First-principles data

[MACE-MPA-0 (machine-learned potential)] NiFe4Mn4 (#139): lowest optical phonon at the zone centre (negative if imaginary) = 75.45 cm⁻¹
[r2SCAN meta-GGA] SnSb3 (#25) (remark: doubtful): mean Fermi velocity = 6.881 10⁵ m/s
[DFT-LDA] Y2SrBaO5 (#2), 100% unlike-species pairs, P-1 ordering: calculated band gap = 3.00 eV
[DFT (PBEsol)] Al5PSb4 (I-4): lowest optical phonon at the zone centre (negative if imaginary) = 79.60 cm⁻¹
[HSE06+BSE] CH4N2Se (#18), external pressure of 3 GPa: binding energy of the lowest direct exciton = 1.084 eV, energy of the lowest bright exciton = 3.157 eV, refractive index at 589 nm with excitons = 2.109
[rVV10] alpha-Bi2SeO5 (#39), +3% (010) biaxial strain: calculated band gap = 2.79 eV
[PBEsol+SOC] CaLaFe4Pb4 (P4/mmm): density of states within about 0.2 eV of the Fermi level = 0.793 states/eV per atom, largest spin moment on one atom = 2.727 μB, largest orbital moment on one atom, in size = 0.143 μB
[r2SCAN meta-GGA] Ca4S3 (R-3m): density of states within about 0.2 eV of the Fermi level = 0.174 states/eV per atom, shear modulus (Hill average) = 28.42 GPa, Young's modulus (Hill average) = 70.84 GPa, elastic constant C11 = 90.24 GPa, elastic constant C12 = 26.36 GPa, elastic constant C13 = 23.41 GPa